Calculated properties

crystal & symmetry & case & theory & result \\
\hline
Pb2ZrTiO6 & R3m & Rh on Pb's site, on the 3a site with 9 O neighbours at a mean 2.77 Å & hybrid DFT (HSE06) & d_min(Rh–O), q = +4 1.86 Å; off-center displacement of Rh (charge state +4) 1.64 Å; d_min(Rh–O), q = +3 1.83 Å; off-center displacement of Rh (charge state +3) 1.91 Å; d_min(Rh–O), q = +2 1.90 Å; off-center displacement of Rh (charge state +2) 1.21 Å \\
HZO & P-1, triclinic & rhodium-for-hafnium substitution (RhHf), ordered phase of the alloy & DFT (r2SCAN) & d_min(Rh–O), q = -5 2.02 Å; off-center displacement of Rh (charge state -5) 1.54 Å \\